Computed values

gas-phase reaction NiCp2 + HF → NiCpF + CpH / r2SCAN-D4//PBE0-D3(BJ) (remark: not checked against measurements; the saddle lies below the separated products; the barrier from the reactants' complex may be much higher) / apparent enthalpy barrier of the single step at 298 K, relative to infinitely separated reactants: 50.1 kJ/mol
formation of RuH(C6H6)(OH) from Ru(C6H6) and H2O by gas-phase oxidative addition / CCSD(T)//ωB97X-D3(BJ) (ωB97X-V for some structures) (remark: the same calculation in ωB97M-V missed its lab check on activation energies; its basis overbinds saddles with such heavy atoms, so the barrier is probably too low) / activation enthalpy at 298 K relative to the separated reactants on the triplet surface: 31.0 kJ/mol
gas-phase formation of WOClF3 and SiH2ClF from WOF4 and SiH2Cl2 via ligand exchange / CCSD(T)//ωB97X-D3(BJ) (remark: not checked against measurements; part of the path wasn't followed, so the barrier may be higher; its basis overbinds saddles with such heavy atoms, so the barrier is probably too low) / activation enthalpy ΔH‡ at 298 K for the singlet pathway from isolated reactants: 47.3 kJ/mol
gas-phase reaction Zr(NiPr2)(OMe)3 → ZrH(OMe)3 + iPrN=CMe2 / ωB97M-V//PBE0-D3(BJ) (remark: not checked against measurements; the saddle lies below the separated products) / enthalpy of activation, ΔH‡, at T = 298 K for one step: 149.1 kJ/mol / ΔG^‡ for one step at 298 K, 1 bar: 158 kJ/mol / ΔG^‡ for one step at 500 K, 1 bar: 162 kJ/mol / ΔG^‡ for one step at 700 K, 1 bar: 165 kJ/mol
abstraction reaction SiH2Cl2 + CH3 → SiHCl2 + CH4 in the gas phase / PW6B95-D3(BJ)//ωB97X-D3(BJ) (remark: the same calculation in ωB97M-V missed its lab check on activation energies) / doublet TS enthalpy relative to isolated reactants (T = 298 K): 15.1 kJ/mol
the gas-phase protolysis RhH(CO)4 + HI → RhI(CO)4 + H2 / r2SCAN-D4//ωB97X-D3(BJ) (remark: the same calculation in ωB97M-V missed its lab check on activation energies) / activation enthalpy ΔH‡ at 298 K for the singlet pathway from isolated reactants: 99.1 kJ/mol
gas-phase reaction Al(C2H5)2(acac) → Al(CH3C(O)CHC(CH2)O)(C2H5) + C2H6, acac: acetylacetonate / r2SCAN-D4//PBE0-D3(BJ) (remark: the same calculation in ωB97M-V missed its lab check on main-group barriers) / ΔH‡ at 298 K for one step: 206.0 kJ/mol
gas-phase oxidative addition MoCp2 + Si2H6 → Mo(SiH3)2Cp2 / ωB97M-V//ωB97X-D3(BJ) (remark: this method missed its lab check on activation energies) / activation enthalpy at 298 K relative to the separated reactants on the triplet surface: 43.5 kJ/mol
the gas-phase protolysis Ir(acac)(cod) + N2H4 → Ir(NH2NH)(cod) + Hacac, Hacac: acetylacetone (enol), acac: acetylacetonate, cod: 1,5-cyclooctadiene / PBE0-D3(BJ)//ωB97X-D3(BJ) (remark: the same calculation in ωB97M-V missed its lab check on activation energies; the saddle lies below the separated products) / activation enthalpy ΔH‡ at 298 K for the singlet pathway from isolated reactants: 64.5 kJ/mol
gas-phase reaction SiH3(NSi2H6) + H2O → SiH3(OH) + disilazane, NSi2H6: disilylamido / PBE0-D3(BJ) (remark: not checked against measurements; the barrier from the reactants' complex may be much higher) / apparent enthalpy barrier of the single step at 298 K, relative to infinitely separated reactants: 97.1 kJ/mol / activation entropy ΔS‡ at 298 K and 1 bar, elementary step, referenced to the isolated reactants: -150 J/(mol K)
gas-phase reaction Al(CH3CH(CH2)CH3)I2 → Al(CH3)I2 + CH3CHCH2 / PBE0-D3(BJ) (remark: the same calculation in ωB97M-V missed its lab check on main-group barriers) / ΔH‡ at 298 K for one step: 143.6 kJ/mol / entropy of activation at 298 K and 1 bar for a single step: -13 J/(mol K)
gas-phase reaction RuCp2 + Si(OH)(NH2)3 → Ru(OSi(NH2)3)Cp + CpH, second reactant: a molecular model of a silanol on nitride; surface modeled: silicon nitride / PW6B95-D3(BJ)//ωB97X-D3(BJ) (remark: not checked against measurements; the saddle lies below the separated products; another of the model's groups binds in the highest saddle, which may lie too low; part of the path wasn't followed, so the barrier may be higher) / activation enthalpy ΔH‡ at 298 K for the singlet pathway from isolated reactants: 174.9 kJ/mol
gas-phase reaction EtCpH → cyclo[C(CHCH3)CHCHCHCH] + H2, EtCpH: 1-ethylcyclopentadiene / PBE0-D3(BJ) (remark: the same calculation in ωB97M-V missed its lab check on main-group barriers) / ΔH‡ at 298 K for one step: 381.1 kJ/mol / entropy of activation at 298 K and 1 bar for a single step: 6 J/(mol K)
the gas-phase oxidative addition Ir(EtCp) + H2O → IrH(EtCp)(OH) / PW6B95-D3(BJ)//ωB97X-D3(BJ) (remark: the same calculation in ωB97M-V missed its lab check on activation energies; strong spin-orbit coupling is left out) / activation enthalpy ΔH‡ at 298 K for the singlet pathway from isolated reactants: -60.7 kJ/mol
the gas-phase protolysis MoOCl4 + HN(CH3)2 → MoO(N(CH3)2)Cl3 + HCl / PBE0-D3(BJ)//ωB97X-D3(BJ) (remark: the same calculation in ωB97M-V missed its lab check on activation energies) / activation enthalpy ΔH‡ at 298 K for the singlet pathway from isolated reactants: 16.5 kJ/mol
formation of Rh(SiH3)2Cl(PF3)2 from RhCl(PF3)2 and Si2H6 by gas-phase oxidative addition / r2SCAN-D4//ωB97X-D3(BJ) (remark: the same calculation in ωB97M-V missed its lab check on activation energies) / activation enthalpy ΔH‡ at 298 K for the singlet pathway from isolated reactants: -93.1 kJ/mol
gas-phase reaction Zr(MeCp)2Me(OMe) + H2O → Zr(MeCp)2Me(OH) + MeOH / ωB97M(2)//PBE0-D3(BJ) (remark: not checked against measurements; the saddle lies below the separated products; the barrier from the reactants' complex may be much higher) / apparent enthalpy barrier of the single step at 298 K, relative to infinitely separated reactants: 12.1 kJ/mol
the gas-phase reaction ZnEt2 + NH3 → ZnEt(NH2) + C2H6 / r2SCAN-D4//PBE0-D3(BJ) (remark: not checked against measurements; the barrier from the reactants' complex may be much higher) / apparent enthalpy barrier of the single step at 298 K, relative to infinitely separated reactants: 91.0 kJ/mol
gas-phase reaction Ti(NHMe)(NMe2)3 → TiH(NMe2)3 + HN=CH2 / ωB97M(2)//PBE0-D3(BJ) (remark: not checked against measurements) / enthalpy of activation, ΔH‡, at T = 298 K for one step: 202.9 kJ/mol
gas-phase reaction TiEt(OMe)3 → TiH(OMe)3 + C2H4 / r2SCAN-D4//PBE0-D3(BJ) (remark: not checked against measurements) / enthalpy of activation, ΔH‡, at T = 298 K for one step: 146.9 kJ/mol
gas-phase protolysis Pt(MeCp)(CH3)3 + N2H4 → Pt(NH2NH)(CH3)3 + MeCpH, MeCpH: 1-methylcyclopentadiene / PW6B95-D3(BJ)//ωB97X-D3(BJ) (remark: the same calculation in ωB97M-V missed its lab check on activation energies; the saddle lies below the separated products) / activation enthalpy ΔH‡ at 298 K for the singlet pathway from isolated reactants: 108.8 kJ/mol
reaction SiF4(g) + Si2H6(g) → SiH3SiF3(g) + SiH3F(g) / ωB97M-V//ωB97X-D3(BJ) (remark: not checked against measurements) / activation enthalpy ΔH‡ at 298 K for the singlet pathway from isolated reactants: 228.5 kJ/mol
the gas-phase reaction SiH3(NEt2) → SiH2 + HNEt2 / r2SCAN-D4//PBE0-D3(BJ) (remark: not checked against measurements; the saddle lies below the separated products) / enthalpy of activation, ΔH‡, at T = 298 K for one step: 251.9 kJ/mol
gas-phase reaction GaH2(OtBu) → GaH2(OH) + Me2C=CH2 / r2SCAN-D4//PBE0-D3(BJ) (remark: not checked against measurements) / enthalpy of activation, ΔH‡, at T = 298 K for one step: 222.3 kJ/mol
gas-phase reaction MoO2I2 + SiH4 → MoO2HI + SiH3I / PBE0-D3(BJ) (remark: not checked against measurements) / apparent enthalpy barrier of the single step at 298 K, relative to infinitely separated reactants: 100.2 kJ/mol / activation entropy ΔS‡ at 298 K and 1 bar, elementary step, referenced to the isolated reactants: -134 J/(mol K)
the gas-phase protolysis MoOCl4 + H2O2 → MoO(OOH)Cl3 + HCl / CCSD(T)//ωB97X-D3(BJ) (remark: the same calculation in ωB97M-V missed its lab check on activation energies; its basis overbinds saddles with such heavy atoms, so the barrier is probably too low) / activation enthalpy ΔH‡ at 298 K for the singlet pathway from isolated reactants: 22.9 kJ/mol
gas-phase reaction BH2N(C(CH3)(NCH3))(CH3) → CH3NC(CH3)NCH2 + BH3 / CCSD(T)//PBE0-D3(BJ) (remark: the same calculation in ωB97M-V missed its lab check on main-group barriers; the saddle lies below the separated products) / ΔH‡ at 298 K for one step: 139.9 kJ/mol
gas-phase protolysis Ru(C2H5)Cp(CO)2 + H2O2 → Ru(OOH)Cp(CO)2 + C2H6 / ωB97M-V//ωB97X-D3(BJ) (remark: this method missed its lab check on activation energies) / activation enthalpy ΔH‡ at 298 K for the singlet pathway from isolated reactants: 192.4 kJ/mol
gas-phase protolysis NiCp2 + HCOOH → Ni(HCOO)Cp + CpH / PW6B95-D3(BJ)//ωB97X-D3(BJ) (remark: the same calculation in ωB97M-V missed its lab check on activation energies) / activation enthalpy at 298 K relative to the separated reactants on the triplet surface: 74.2 kJ/mol
gas-phase reaction SiH2(CH3)2 → Si(CH3)2 + H2 / CCSD(T)//PBE0-D3(BJ) (remark: the same calculation in ωB97M-V missed its lab check on main-group barriers) / ΔH‡ at 298 K for one step: 276.2 kJ/mol
gas-phase reaction GaMe2Cl + NH3 → GaMeCl(NH2) + CH4 / ωB97M(2)//PBE0-D3(BJ) (remark: not checked against measurements; the barrier from the reactants' complex may be much higher) / apparent enthalpy barrier of the single step at 298 K, relative to infinitely separated reactants: 84.8 kJ/mol
the gas-phase protolysis Pt(MeCp)(CH3)3 + HI → Pt(CH3)3I + MeCpH, MeCpH: 1-methylcyclopentadiene / PW6B95-D3(BJ)//ωB97X-D3(BJ) (remark: the same calculation in ωB97M-V missed its lab check on activation energies) / activation enthalpy ΔH‡ at 298 K for the singlet pathway from isolated reactants: 53.9 kJ/mol